DFT (LDA) run on trigonal SeSnTe2Zn2 [No. 156] finished: density of states within about 0.2 eV of the Fermi energy = 0.165 states/eV per atom
AM05 run on Co4InTl [P-6m2], at 4 GPa finished: density of states within about 0.2 eV of the Fermi energy = 1.774 states/eV per atom, spin polarization P close to the Fermi level = -67.30 %, largest atomic spin magnetic moment = 1.322 μB
DFT (r2SCAN) run on Ga2NP [R3m], at 9 GPa finished: density of states within about 0.2 eV of the Fermi energy = 0.055 states/eV per atom
DFT-PBEsol run on Nb2SiS [Imm2], on the lattice of Nb2GeS (remark: doubtful) finished: density of states within about 0.2 eV of the Fermi energy = 0.191 states/eV per atom
DFT (LDA) run on trigonal I6TiV [No. 162], -0.5% strain applied along the [0001] axis finished: density of states within about 0.2 eV of the Fermi energy = 0.750 states/eV per atom, spin polarization P close to the Fermi level = 65.22 %, largest atomic spin magnetic moment = 1.952 μB
DFT (LDA) run on trigonal Cd3SSe2 [No. 164] (remark: doubtful) finished: density of states within about 0.2 eV of the Fermi energy = 0.293 states/eV per atom
DFT (r2SCAN) run on Ti3Co3Ge2Si [P-6] finished: density of states within about 0.2 eV of the Fermi energy = 0.681 states/eV per atom
rSCAN run on La2Sc2Si3 [P-6m2], at 1.5 GPa finished: density of states within about 0.2 eV of the Fermi energy = 1.197 states/eV per atom